DFT results

Zn4SeS3 [P-43m], Te on S's site, an ordered alloy
functional: DD-RSH-CAM
nearest-neighbour Te–Se distance, charge state +2: 2.63 angstrom
distance of the Te atom from the lattice site, charge +2: 0.55 angstrom
nearest-neighbour Te–Zn distance, charge state +1: 2.61 angstrom
distance of the Te atom from the lattice site, charge +1: 0.06 angstrom
nearest-neighbour Te–Zn distance, charge state 0: 2.58 angstrom
distance of the Te atom from the lattice site, charge 0: 0.00 angstrom